Computed values

Task: estimate the r²SCAN + SOC + Boltzmann transport result for tetragonal MgPd5P (magnesium palladium phosphide) [No. 123] (remark: the same calculation in r2SCAN missed its lab check).
Answer: a-axis phonon-limited resistivity at 295 K 12.9 uOhm cm, ρ_ph along the c axis at 295 K 8.80 uOhm cm and directionally averaged electron-phonon resistivity at 295 K 11.2 uOhm cm

Task: estimate the r²SCAN + Boltzmann transport with electron-phonon scattering result for B2 LuAu [No. 221] (remark: this method missed its lab check).
Answer: resistivity due to electron-phonon scattering at 295 K 17.7 uOhm cm and λ_mfp at 295 K, from ρλ/ρ_e-ph 6.22 nm

Q: What does r²SCAN + SOC + Boltzmann transport give for L12 Mg3In [Pm-3m] (remark: the same calculation in r2SCAN missed its lab check)?
A: The resistivity due to electron-phonon scattering at 295 K is 6.35 uOhm cm, the resistivity due to electron-phonon scattering at 373 K is 8.13 uOhm cm and the resistivity due to electron-phonon scattering at 673 K is 14.9 uOhm cm.

Q: What does RPBE + Boltzmann transport give for B2 nickel monoaluminide (remark: the same calculation in r2SCAN missed its lab check)?
A: The resistivity due to electron-phonon scattering at 295 K is 6.00 uOhm cm, the resistivity due to electron-phonon scattering at 373 K is 7.80 uOhm cm and the resistivity due to electron-phonon scattering at 673 K is 14.4 uOhm cm.

Q: What does r²SCAN + Boltzmann transport with electron-phonon scattering give for cubic intermetallic LiPd2Sn [No. 225] (remark: this method missed its lab check; the lattice has imaginary phonons at 295 K in one or more functionals; the phonons aren't converged)?
A: The resistivity due to electron-phonon scattering at 295 K is 9.05 uOhm cm and the λ_mfp at 295 K, from ρλ/ρ_e-ph is 9.15 nm.

Task: estimate the r²SCAN + Boltzmann transport result for hexagonal YNi4B (yttrium nickel boride) [No. 191] (remark: this method missed its lab check).
Answer: a-axis phonon-limited resistivity at 295 K 28.5 uOhm cm, ρ_ph along the c axis at 295 K 9.84 uOhm cm and directionally averaged electron-phonon resistivity at 295 K 17.4 uOhm cm

Q: What does RPBE + Boltzmann transport with electron-phonon scattering give for orthorhombic CaGe (calcium germanide) [No. 63] (c < a < b setting) (remark: the same calculation in r2SCAN missed its lab check)?
A: The a-axis phonon-limited resistivity at 295 K is 34.9 uOhm cm, the b-axis phonon-limited resistivity at 295 K is 68.0 uOhm cm, the ρ_ph along the c axis at 295 K is 24.1 uOhm cm, the phonon-limited ρ (295 K, from direction-averaged σ) is 35.4 uOhm cm and the λ_mfp at 295 K, from ρλ/ρ_e-ph is 7.48 nm.

Task: estimate the r²SCAN + Boltzmann transport with electron-phonon scattering result for cubic tantalum dihydride [No. 225] (remark: this method missed its lab check).
Answer: resistivity due to electron-phonon scattering at 295 K 21.1 uOhm cm and λ_mfp at 295 K, from ρλ/ρ_e-ph 3.48 nm